Computed values

Calculations on a Pt_Co center (next to 8 Si) in Co3 Si5 V1 in I-4m2 (on 1 of 12 sublattice sites) with PET-OMat-S (machine-learned potential) yield a substitutional energy of -0.4 eV. With r2SCAN meta-GGA, we obtain for the Ge2 Nb2 Ni1(100) surface in C2/m (8.6-Å-thick slab) a surface energy γ of 1.9 J/m2. Calculations on P substituting for O (next to 1 Ti) in K2Ti2O5 in C2/m (1 in 20) with r2SCAN meta-GGA yield a lattice constant a of 11.38 Å, a unit-cell parameter b of 3.758 Å, a cell parameter along the c axis of 6.940 Å, an average distance from the impurity site to its closest neighbour of 2.304 Å and a relative change in mean atomic volume of 4.643 %. With r2SCAN meta-GGA, we obtain for a Mg_Zn^0 center in Cu5 Mg4 Zn1 in P4/mmm (40-atom supercell, referenced to the pure elements) a formation enthalpy of 0.1 eV. With vdW-DF2, we obtain for a neutral Bi-on-Se antisite in Bi4Se2S in R-3m (28-atom cell) an electronic density of states near the Fermi level (within about 0.4 eV) of 0.226 states/eV per atom. With DFT (PBEsol), we obtain for the (100) surface of LaRu2GeP in I4mm (4.1 Å film) (remark: doubtful) an electronic density of states near the Fermi level (within about 0.2 eV) of 0.907 states/eV per atom. With SevenNet-l3i5 (machine-learned potential), we obtain for the C2 Ga1 Zn1 Zr4(11-20) surface in P-6m2 (6.6-Å-thick slab) a surface energy γ of 1.4 J/m2. Calculations on an O_C center (next to 1 Hf and 5 Ti) in C4 Hf2 Ti3 in C2/m (on 1 of 12 sublattice sites) with HSE06 hybrid DFT yield an electronic density of states near the Fermi level (within about 0.4 eV) of 0.238 states/eV per atom.